{"formula": "otherwise H-passivated Si(001)-2×1 surface", "case": "reaction Cl* + H* → HCl(g) (recombinative desorption; both atoms leave one Si atom) with both atoms from the first of two neighbouring top atoms that aren't dimerised (SiH-Cl and SiH-H), 2.36 nm² slab cell", "xc": "ωB97M-V//r2SCAN+rVV10", "remark": "r2SCAN+rVV10 missed its lab check on barriers", "ΔE‡ [eV]": 2.96, "activation energy of the reverse reaction starting from the adsorbed products [eV]": 0.59}
{"formula": "α-cristobalite SiO2(101) with a surface F concentration of 4.9 × 10¹⁴ atoms/cm²", "case": "etch step (*O)3SiF + HF(g) → (*O)2SiF2 + *OH (HF breaking the Si-O back bond), periodic slab with a lateral area of 1.63 nm²", "xc": "HSE06-D3(BJ)//r2SCAN+rVV10", "remark": "r2SCAN+rVV10 missed its lab check on barriers", "energy barrier from the adsorbed reactants to the transition state [eV]": 1.21, "transition-state energy relative to the separated reactants [eV]": 1.05, "reverse barrier height [eV]": 0.86, "overall energy barrier (largest rise from any state to a later one) [eV]": 1.21}